DFT results

D88 Zr5Si3, In substituting for Zr (15-fold site), sublattice concentration 1/20 / DFT (r2SCAN) / DOS within ~0.4 eV of EF: 0.516 states/eV per atom